Computed values

CdZn₂S₃ (P3m1) by vdW-DF-cx => theoretical smallest direct gap 1.566 eV
Ti₄Ta₄CN₇ (Amm2) by r2SCAN+rVV10 (remark: doubtful: it includes the strain energy of another functional's geometry) => energy of formation -1.50 eV/atom
Sn₃Ge₄Se₇ (C2/m) by PET-OMat-S (machine-learned potential) => shear modulus (Hill average) 28.79 GPa, Young's modulus (Hill average) 70.73 GPa, Poisson's ratio (Hill average) 0.228, longitudinal speed of sound in a polycrystal 3.787 km/s, transverse speed of sound in a polycrystal 2.247 km/s, elastic Debye temperature 253.6 K
Hf₅Pt₃Si₈ (Pm) by PBEsol => energy of formation -0.70 eV/atom
La2Co3 (Cmce), +3% uniaxial strain along [100], other dimensions held by PBE => mean distance to the nearest neighbour 2.671 Å, shortest distance from Co to its first shell of neighbours 2.456 Å, longest distance from Co to its first shell of neighbours 2.465 Å
TiSi₂C₂Sn (Imm2) by PBE => net moment 0.18 μB/atom
W₂Ta₂GeSi₇ (Pm) by LDA => density of states within about 0.4 eV of the Fermi level 0.248 states/eV per atom
PbSi₂C₃ (P6₃mc) by PBEsol => energy of formation 0.53 eV/atom